Calculated properties

Task: estimate the HSE06 hybrid DFT result for N on O's site in amorphous In-Ga oxide (In:Ga = 1:2) (at an O site originally bonded to Ga at 1.84 Å, Ga at 1.88 Å, In at 2.17 Å) (remark: a learned potential made the glass; not checked against measurements, and a related check on crystals missed; one site in one model).
Answer: reaction energy for filling the oxygen vacancy with ½N2 (charge state 0 → -1, Fermi level at the CBM, negative if favorable) -0.41 eV and reaction energy for filling the oxygen vacancy with ½N2 (charge state +2 → -1, Fermi level at the CBM, negative if favorable) 0.94 eV

Task: estimate the optB88-vdW//rev-vdW-DF2 result for the dissociation of adsorbed MoHO2F into adsorbed MoO2F and H on Mo(110) (remark: this method puts whole depositions too far uphill).
Answer: ΔrE for separately adsorbed species -0.22 eV

Task: estimate the LAK on r2SCAN geometries result for an In atom (neighbours O at 2.09, 2.11, 2.11, 2.16 and 2.22 Å; nearest metal Zn at 2.96 Å; 4.81 Å from the defect) at an O vacancy holding one H (charge 0; as H on metal; the missing O was bonded to 1 Ga and 2 Zn; nearest metals Ga at 1.8 Å, Zn at 1.9 Å, Zn at 2.1 Å, Zn at 3.2 Å and Zn at 3.2 Å) in amorphous InGaZnO_x (In/Ga/Zn molar ratio 1/1/4) (remark: a learned potential made the glass; this form is never the stable one in HSE06).
Answer: s-channel spin population in the atom's projector augmented-wave sphere 0.002 electrons, p-projected spin density integrated over the atomic PAW sphere 0.002 electrons and nd↑ − nd↓ in the atom's PAW sphere 0.001 electrons

Task: estimate the r2SCAN meta-GGA result for interstitial O at the asymmetric 86° grain boundary (8 -9 1 5)/(4 -3 -1 -15) in hcp Ru (site ranked 105 of 143 from the most stable by a learned potential, 0.97 solute atoms per nm²) (remark: not checked against measurements).
Answer: ΔE_seg (reference: solute at its most stable site in bulk Ru, negative = favourable) -0.96 eV

Task: estimate the r2SCAN meta-GGA result for a Zn atom (neighbours O at 1.86, 1.93 and 1.96 Å; nearest metal Ga at 2.52 Å; 2.68 Å from the defect) at an O vacancy holding one H (charge 0; as H on metal; the missing O was bonded to 1 Ga and 3 Zn; nearest metals Ga at 1.7 Å, Zn at 2.2 Å, Zn at 2.3 Å, Zn at 2.7 Å and Zn at 3.3 Å) in amorphous Ga-Zn-O with Ga:Zn = 1:5 (remark: a learned potential made the glass; it may ionize in a larger cell; this form is never the stable one in HSE06).
Answer: s-channel spin population in the atom's projector augmented-wave sphere 0.028 electrons, p-projected spin density integrated over the atomic PAW sphere 0.051 electrons and nd↑ − nd↓ in the atom's PAW sphere 0.027 electrons

Q: What does r2SCAN meta-GGA give for Y-doped wurtzite Al0.83Sc0.17N with Y on 2.08% of cation sites (stress-free, one quasi-random Al39Sc8YN48 cell)?
A: The longitudinal wave velocity along the c axis at constant electric displacement is 9.69 km/s.

Q: What does r2SCAN-D4/SMD//B3LYP-D4 give for the aqueous cleavage of the Ti-N bond of Ti(OH)3-NHTi(OH)3 (a cluster model of the oxidised surface of a nitride of Ti) by water (3 further explicit waters, in pure water, hydrolysis) (remark: this method missed its lab check; the change with temperature is unreliable; the metal has fewer neighbors than in many solids, so may react far more easily than its film; the metal may hold too few waters; ωB97M-V's barriers on metals are below measured ones; forms with a further bridge, which can be much lower, were left out)?
A: The log₁₀(k_TST/s⁻¹) per bond (pure H₂O, 80 °C) is 10.5 and the log₁₀(k_TST/s⁻¹) per bond (pure H₂O, 160 °C) is 11.2.

Q: What does HSE06+rVV10 on r2SCAN+rVV10 geometries give for a lone indium (In) atom on free-standing monolayer h-BN with a six-atom vacancy cluster forming one ring (remark: the same calculation in r2SCAN+rVV10 missed its lab check)?
A: The binding energy at the most stable site, relative to the free atom (positive = bound) is 4.23 eV and the energy relative to an adatom on the pristine sheet at its deepest site is -3.92 eV.

Q: What does ωB97M-V//ωB97X-D3(BJ) give for gaseous CoCp(N2) (name: (cyclopentadienyl)(dinitrogen)cobalt) (remark: not checked against measurements; spin-contaminated; not a one-electron transition, so may not be a spectrum's first strong band)?
A: The vertical photodetachment energy of the anion is 0.70 eV.

Task: estimate the optB88-vdW//rev-vdW-DF2 result for decomposition of adsorbed CNH2 to adsorbed NH2 and adsorbed atomic carbon on Hf/N-terminated HfN(100) (remark: not checked against measurements; the program warned about an electronic state).
Answer: ΔrE for separately adsorbed species -0.96 eV

Q: What does HSE06 on r2SCAN geometries give for an O atom (bonded to 1 In and 2 Zn; 2.67 Å from the defect) at an O vacancy (charge +2; the missing O was bonded to 1 In, 1 Ga and 1 Zn; nearest metals Ga at 2.1 Å, Zn at 2.1 Å, In at 2.5 Å, Ga at 3.0 Å and Zn at 3.4 Å) in amorphous-phase InGaZnO4 (remark: such values missed their lab check; a learned potential made the glass)?
A: The ¹⁷O quadrupolar coupling constant C_Q is 5.31 MHz.

Q: What does r2SCAN + Boltzmann transport with electron-phonon scattering give for B20 SnRh (remark: this method missed its lab check)?
A: The ρph(295 K) is 47.1 uOhm cm and the phonon-limited electron mean free path at 295 K, calculated as ρλ divided by the phonon-limited resistivity is 9.90 nm.